DFT results

Within GGA-PBEsol, a neutral Sn-on-Si antisite in GeSiCSn (R3m) (28-atom cell) is found to have a largest host-atom relaxation distance of 0.223 angstrom.

Within r2SCAN+D3(BJ), a freestanding sheet of Bi2Te3-type In₂Te₃ (3-layer stack) (remark: doubtful) is found to have a density of states within about 0.2 eV of the Fermi energy of 0.248 states/eV per atom.

Within GGA-PBEsol, HfGe3Si4O16 (P1) (remark: doubtful: the cell and its end members may not have kept one structure) is found to have a mixing enthalpy with respect to P21 HfSiO₄ and P21 GeSiO₄ of 7.533 meV per atom.

Within GGA-PBE, a copper-on-palladium substitution (Cu_Pd) (next to 3 Ni and 9 Pd) in trigonal PdNi (P3̄m1, No. 164) (x_Cu = 16.7%) is found to have a density of states within about 0.4 eV of the Fermi energy of 1.418 states/eV per atom, a degree of spin polarisation around EF of -50.09 %, a total magnetization of the cell of 4.894 Bohr magnetons and a largest atomic spin magnetic moment of 0.776 Bohr magnetons.

Within PET-OMat-S+D3(BJ) (machine-learned potential), a neutral vacancy on the selenium sublattice (V_Se) in rhombohedral Sb₂SSeTe (R3m, No. 160) (vs. pure elements, 35 atoms/cell) is found to have a formation energy E_f of 1.74 eV.

A (112̄0) slab of hexagonal Ge₃C (P6̄m2, No. 187) (9.0 Å thick) was studied in GGA-PBEsol, where its density of states within about 0.2 eV of the Fermi energy equals 0.140 states/eV per atom.

A (010) slab of monoclinic VNbO₅ (Cm, No. 8) (9.3 Å thick) was studied in RPBE, where its electron affinity equals 4.82 eV.

monoclinic NiPtMnCo₂Fe₅ (Pm, No. 6) was studied in r²SCAN, where its density of states within about 0.4 eV of the Fermi energy equals 0.605 states/eV per atom, its degree of spin polarisation around EF equals -46.60 % and its largest atomic spin magnetic moment equals 3.028 Bohr magnetons.